Computed values

Within N12-SX, Na2CdTiO4 in I-4 is found to have a calculated Eg of 4.50 eV. a (11-20)-oriented FeCo7 surface in P-6m2 (thickness t = 3.7 Å) was studied in DFT-HSE06, where its calculated Eg equals 0.00 eV. Within DFT-PBEsol, Si3GeC6 in Cm (remark: doubtful: the gap is so narrow that the bands may be crossed or inverted) is found to have a calculated Eg of 0.10 eV. Within vdW-DF-C09, a (101)-oriented CoNi4Si10 surface in I4/m (thickness t = 9.1 Å) is found to have a calculated Eg of 0.00 eV. Within optPBE-vdW, GdCu in Pm-3m is found to have a calculated Eg of 0.00 eV. Within DFT-r2SCAN, a (001) thin film of Ir2Rh (approx. thickness 11 Å, Co instead of the outermost Rh) is found to have a calculated Eg of 0.00 eV. Ba2ZnIn in Fm-3m was studied in AM05, where its calculated Eg equals 0.00 eV. Within DFT-HSE06, a (100)-oriented TaZn8 surface in I4/mmm (thickness t = 4.1 Å) is found to have a calculated Eg of 0.00 eV. A (110) thin film of Ti2NbRu3 (film thickness ~9 Å, {110}-oriented with respect to the parent cubic axes) was studied in DFT-HSE06, where its calculated Eg equals 0.00 eV. a (100)-oriented ZrRuPdGa surface in I-4m2 (thickness t = 8.4 Å) was studied in DFT-HSE06, where its calculated Eg equals 0.00 eV. Within DFT-PBEsol, the (010) surface of MgPtPd4 in Cmmm (11.6 Å film) is found to have a calculated Eg of 0.00 eV. PdCu4 in C2/m was studied in DFT-HSE06, where its calculated Eg equals 0.00 eV.